When a Va$_{Hf}^{×}$ center in trigonal hafnium titanium vanadium nitride HfTiVN$_3$ [P3m1, trigonal] (supercell size: 24 atoms) is calculated with DFT (PBEsol), the electronic density of states near the Fermi level (within about 0.4 eV) is 0.392 states/eV per atom, the net spin magnetisation per cell is 0.000 Bohr magnetons and the largest local magnetic moment (spin contribution) is 0.001 Bohr magnetons. We ran PBE+D3 on an In$_{i}^{×}$ center in cubic ordered Cd$_{0.5}$Zn$_{0.5}$In$_2$O$_4$ [F$\bar{4}$3m, cubic] (28-atom cell, μ$_i$ = μ$_i$(pure element)) (remark: doubtful: it includes the strain energy of another functional's geometry) and found that its ΔE$_f$ is 4.5 eV. When hexagonal intermetallic CaZn$_5$ [P6/mmm, hexagonal] is calculated with revPBE (remark: doubtful), the electronic density of states near the Fermi level (within about 0.4 eV) is 0.338 states/eV per atom. When tetragonal Ba$_2$FeNbO$_6$ (barium ferroniobate) [P4/mmm, tetragonal] is calculated with DFT (PBEsol) (remark: not the ground state), the electronic density of states near the Fermi level (within about 0.4 eV) is 0.229 states/eV per atom, the spin polarization around the Fermi energy is -38.38 % and the largest local magnetic moment (spin contribution) is 3.299 Bohr magnetons. When Ag3AuIn4N4I4 [C2] is calculated with PET-MAD-S 1.6 (machine-learned potential), the bulk modulus B is 55 GPa. When the (001) surface of rutile GeO2 [P42/mnm] (4.4 Å film) is calculated with DFT (PBE), the average distance from each atom to its closest neighbor is 1.787 Å, the separation of the film's two opposite outermost atomic planes is 3.265 Å and the minimum distance between any two atoms is 1.762 Å. We ran DFT (r2SCAN) on the B20 nickel monosilicide (001) surface [P2$_1$3, cubic] (t$_{film}$ = 4.5 Å) and found that its surface formation energy is 1.0 J/m^2. When the trigonal ordered In$_{0.25}$Ga$_{0.75}$P (11$\bar{2}$0) surface [P3m1, trigonal] (t$_{film}$ = 5.9 Å) is calculated with HSE06@PBE, the calculated lowest direct bandgap is 1.815 eV. Experimentally, NaCl (Fm-3m) has an electron affinity of 0.5 eV. We ran HSE06@PBE on the B1 common salt (110) surface (t$_{film}$ = 6.0 Å) and found that its CBM depth below vacuum is 1.8 eV. When tetragonal ordered Sr$_2$ScTa$_{0.5}$Nb$_{0.5}$O$_6$ [I4/mmm, tetragonal] is calculated with optB86b-vdW (remark: doubtful: it includes the strain energy of another functional's geometry), the heat of formation is -3.3 eV atom⁻¹. When the (110) surface of Rb2NiF6 [Fm-3m] (8.9 Å film) is calculated with DFT (PBEsol), the average distance from each atom to its closest neighbor is 2.033 Å, the separation of the film's two opposite outermost atomic planes is 8.305 Å and the minimum distance between any two atoms is 1.779 Å. We ran DFT-LDA on a thin film exposing the (0001) face of Si$_3$N$_4$ (trisilicon tetranitride) (roughly 7 angstroms thick) and found that its E$_{vac}$ − E$_{VBM}$ is 6.0 eV. We ran rSCAN on cubic AsBa$_6$BiN$_2$ [Fm$\bar{3}$m, cubic] (remark: doubtful: it includes the strain energy of another functional's geometry) and found that its mixing energy relative to Ba$_3$NBi and Ba$_3$NAs in the Pm$\bar{3}$m structure is 6.174 meV per atom. We ran DFT (PBEsol) on an Au$_{Pb}$ center (site 1 of 3) in triclinic lead tin selenide PbSnSe$_2$ [P1, triclinic] (on 1 of 6 sublattice sites) and found that its substitution energy is 1.7 eV. We ran DFT (PBE) on the tetragonal lanthanum iron silicide LaFeSi (100) surface [P4/nmm, tetragonal] (t$_{film}$ = 12.1 Å) (remark: doubtful: it includes the strain energy of another functional's geometry) and found that its surface formation energy is 1.4 J/m^2. We ran PBE+D3(BJ) on Sn3SSe5 [P3m1] and found that its a-axis lattice constant is 3.806 Å and its lattice constant c is 18.09 Å. We ran mBJ on trigonal cadmium manganese sulfide Cd$_2$MnS$_3$ [P3m1, trigonal] (remark: not the ground state) and found that its calculated maximum bandgap in the neighbourhood of the Fermi energy is 1.811 eV and its calculated electronic gap between occupied and empty levels is 1.811 eV. We ran DFT (PBE) on InAl4P3As2 [R3m] and found that its aggregate shear-wave velocity V$_S$ is 3.455 km/s and its Debye temperature from elastic wave velocities is 402.3 K. When the orthorhombic ordered Zr$_{0.5}$Ti$_{0.5}$Si (100) surface [Pmn2$_1$, orthorhombic] (t$_{film}$ = 5.6 Å) is calculated with DFT (PBEsol), the electronic density of states near the Fermi level (within about 0.2 eV) is 0.553 states/eV per atom. When a two-dimensional (2D) nanosheet of orthorhombic germanium(II) sulfide [Pnma, orthorhombic] (1L) is calculated with rev-vdW-DF2, the cleavage energy E$_{cl}$ is 0.5 J/m^2. When monoclinic ordered In$_{0.5}$AlGa$_{0.5}$O$_3$ [Cm, monoclinic] is calculated with DFT (PBEsol), the electron band mass is 0.29 m₀. When a Sb$_{Ge}$ center (site 3 of 3) in rhombohedral ordered Ge$_{0.1875}$Si$_{0.8125}$ [R3m, rhombohedral] (on 1 of 6 sublattice sites) is calculated with DFT (r2SCAN), the a-axis lattice constant is 7.792 Å, the lattice constant c is 18.98 Å, the average distance from the impurity site to the 4 nearest atoms is 2.571 Å and the ΔV$_{atom}$/V$_{atom}$ is 1.188 %. When the cubic ordered NiGa$_{0.5}$Al$_{0.5}$ (110) surface [Fm$\bar{3}$m, cubic] (t$_{film}$ = 6.1 Å) is calculated with DFT (PBEsol), the electronic density of states near the Fermi level (within about 0.2 eV) is 0.531 states/eV per atom. When a sheet of In2ICl is calculated with DFT (PBE), the CBM depth below vacuum is 2.8 eV.